First-principles data

* RbGa(HPO3)2 (P63mc): r²SCAN in-plane (ab) hole effective mass 1.2 m0
* ordered Hg0.25Zn0.75O (Pmn2_1): r²SCAN hole effective mass along the a axis 1.1 m0, effective mass of holes in the b direction 1.7 m0, hole effective mass along the c axis 2.6 m0
* Na2TiO2F (C2/m): r2SCAN+U effective mass of holes in the b direction 3.7 m0, hole effective mass along the a axis 16 m0
* AgCrS2 (P6_3/mmc): r²SCAN in-plane (ab) hole effective mass 2.0 m0, hole effective mass along the c axis 1.4 m0
* BeZnSi2As4 (I-4): r²SCAN in-plane (ab) hole effective mass 0.39 m0, hole effective mass along the c axis 0.38 m0
* CrBrCl2 (C2/m): r2SCAN+U+rVV10 effective mass of holes at an angle of 5° to [10−1] 2.7 m0, effective mass of holes in the b direction 3.1 m0, effective mass of holes at an angle of 4° to [101] 3.6 m0
* Nb4OTe9I4 (C2/c): r2SCAN+rVV10 hole effective mass mh* at 18° from [100] 0.54 m0, mh at 18° to the (001) plane normal 1.6 m0, effective mass of holes in the b direction 4.0 m0
* Hg2ZnS3 (P3m1): r²SCAN in-plane (ab) hole effective mass 0.55 m0, hole effective mass along the c axis 2.2 m0